Calculated properties

wurtzite gallium mononitride, scandium at the gallium position paired with a gallium-site vacancy, charge -1, spin 1, about Cs symmetry, nucleus: Ga with 4 N at 1.92 to 1.96 Å, 1.92 Å from the atom with the most spin, mean of 2 alike by DD-PBE0 on HSE06 geometries -> quadrupole coupling eQVzz/h of ⁶⁹Ga 13.1 MHz, net spin on the atom (in its Voronoi cell) -0.005 electrons
beta-gallium sesquioxide in C2/m, No. 12, indium at the gallium position paired with magnesium at the gallium position, charge +1, spin 1, on the Ga site with 6 O at a mean 2.00 Å and the Ga site with 6 O at a mean 2.00 Å, about C1 symmetry, nucleus: Ga with 6 O at 1.92 to 2.12 Å, 2.12 Å from the atom with the most spin by r2SCAN on HSE06 geometries -> quadrupole coupling eQVzz/h of ⁶⁹Ga 19.7 MHz, net spin on the atom (in its Voronoi cell) -0.006 electrons